First-principles data

MoRu3Ni2 (Amm2)
functional: DFT (LDA)
density of electronic states g(E) within roughly 0.2 eV on either side of the Fermi level: 1.049 states/eV per atom

silicon ditelluride (P6_3/mmc)
functional: DFT (LDA)
remark: doubtful
density of electronic states g(E) within roughly 0.2 eV on either side of the Fermi level: 0.593 states/eV per atom

V2MoC2 (Cmc21), on the lattice of V2CrC2
functional: DFT (LDA)
density of electronic states g(E) within roughly 0.2 eV on either side of the Fermi level: 0.543 states/eV per atom

MnPtNi2 (P4/mmm), using the MnPtPd2 cell parameters
functional: DFT-r2SCAN
density of electronic states g(E) within roughly 0.2 eV on either side of the Fermi level: 0.636 states/eV per atom
average electron speed at the Fermi level: 3.773 10⁵ m/s
spin polarization around the Fermi energy: -56.26 %
largest single-site spin moment (m_max): 4.127 Bohr magnetons
M_orb for the most magnetic atomic species: 0.012 Bohr magnetons

Cu2MnAlO4 (P-3m1)
functional: DFT (LDA)
density of electronic states g(E) within roughly 0.2 eV on either side of the Fermi level: 0.369 states/eV per atom
spin polarization around the Fermi energy: -34.63 %
largest single-site spin moment (m_max): 2.191 Bohr magnetons

PrMo2Si2C (P4/mmm), -2.25% (001) biaxial strain, out-of-plane dimension fixed
functional: DFT-r2SCAN
density of electronic states g(E) within roughly 0.2 eV on either side of the Fermi level: 0.453 states/eV per atom
E_strain: 26.75 meV per atom
mean biaxial stress (tension positive): -12.39 GPa

NiCo3Al4 (P4/mmm)
functional: vdW-DF3-opt1
density of electronic states g(E) within roughly 0.2 eV on either side of the Fermi level: 0.538 states/eV per atom

LaRhPdSbAs (P4/nmm), under biaxial strain of -1.5% in the (001) plane
functional: DFT-PBEsol
remark: doubtful
density of electronic states g(E) within roughly 0.2 eV on either side of the Fermi level: 0.429 states/eV per atom

AuZn5 (F-43m)
functional: AM05
density of electronic states g(E) within roughly 0.2 eV on either side of the Fermi level: 0.331 states/eV per atom
ΔE (vs. Cmmm phase): 68.10 meV per atom

MnPt4Zn (P4/mmm)
functional: DFT (LDA)
remark: not the ground state
density of electronic states g(E) within roughly 0.2 eV on either side of the Fermi level: 0.933 states/eV per atom
spin polarization around the Fermi energy: 28.97 %
largest single-site spin moment (m_max): 3.218 Bohr magnetons

Lu4SeS3 (Cmmm), using the Sc4SeS3 cell parameters
functional: DFT-PBEsol
density of electronic states g(E) within roughly 0.2 eV on either side of the Fermi level: 0.320 states/eV per atom

VCo3B2 (P6/mmm)
functional: PBEsol+SOC
density of electronic states g(E) within roughly 0.2 eV on either side of the Fermi level: 0.829 states/eV per atom

Nb3S (Pm-3n)
functional: MS-B86bl
density of electronic states g(E) within roughly 0.2 eV on either side of the Fermi level: 0.514 states/eV per atom

Ru5Si3 (Cmmm), using the Co5Si3 cell parameters
functional: r²SCAN-L
density of electronic states g(E) within roughly 0.2 eV on either side of the Fermi level: 0.914 states/eV per atom

Rh7Sn3 (C2/m), under uniaxial strain of +3% in the [010] direction
functional: WC
density of electronic states g(E) within roughly 0.2 eV on either side of the Fermi level: 0.774 states/eV per atom

YAu4Ag2 (I4/mmm), under biaxial strain of +1% in the (001) plane
functional: DFT-r2SCAN
density of electronic states g(E) within roughly 0.2 eV on either side of the Fermi level: 0.473 states/eV per atom
E_strain: 1.737 meV per atom
mean biaxial stress (tension positive): 1.583 GPa

MgLaNi2Ga2 (P-3m1), under biaxial strain of +1.6% in the (0001) plane
functional: DFT-PBEsol
density of electronic states g(E) within roughly 0.2 eV on either side of the Fermi level: 0.646 states/eV per atom
E_strain: 5.089 meV per atom
mean biaxial stress (tension positive): 3.107 GPa

Sr2RhCoSi2 (P-4m2)
functional: DFT-r2SCAN
density of electronic states g(E) within roughly 0.2 eV on either side of the Fermi level: 0.479 states/eV per atom

Au6AgAl2 (Fmmm)
functional: DFT-PBEsol
density of electronic states g(E) within roughly 0.2 eV on either side of the Fermi level: 0.259 states/eV per atom

Ni2AgSn (Ama2), at 6 GPa
functional: DFT-r2SCAN
density of electronic states g(E) within roughly 0.2 eV on either side of the Fermi level: 0.582 states/eV per atom

Mg2RhAl3 (R-3m), at 10 GPa
functional: SCAN+rVV10
density of electronic states g(E) within roughly 0.2 eV on either side of the Fermi level: 0.276 states/eV per atom

rutile ruthenium dioxide, shear strain of +1.5% between the [110] and [001] directions
functional: DFT (LDA)
density of electronic states g(E) within roughly 0.2 eV on either side of the Fermi level: 0.573 states/eV per atom
E_strain: 0.828 meV per atom
shearing stress: 1.761 GPa

Nb2Pd4InGa (Pmmm), shear strain of +2.25% between the [001] and [100] directions
functional: GAM
density of electronic states g(E) within roughly 0.2 eV on either side of the Fermi level: 0.728 states/eV per atom
E_strain: 2.995 meV per atom
shearing stress: 2.549 GPa

Sc4FeCu3 (Pmmm)
functional: DFT-r2SCAN
density of electronic states g(E) within roughly 0.2 eV on either side of the Fermi level: 0.603 states/eV per atom